Computed values

An oxygen-site vacancy in La2Ti3O9 (C2/m, #12) (2c site (0, 0, 0.5)) was studied in r2SCAN with HSE06 band edges (remark: further charges may be stable; The perfect crystal gains by a distortion that a defect or a carrier set off in another calculation, so it is probably unstable at 0 K, and these numbers are for the undistorted form), where its double donor level (2+/+) above Ev equals 3.55 eV, its double donor level (2+/+) below Ec equals 0.00 eV, its donor level (+/0) above Ev equals 3.56 eV and its donor level (+/0) below Ec equals 0.00 eV.